r2SCAN+rVV10 run on HfZrCN [No. 99], neutral antisite N on the C sublattice (NC) (next to 4 Hf and 2 Zr), cell size N_atoms = 48 finished: density of states within about 0.4 eV of the Fermi energy = 0.227 states/eV per atom
optB86b-vdW run on Zr4AsSeS4 [No. 8] finished: density of states within about 0.4 eV of the Fermi energy = 0.435 states/eV per atom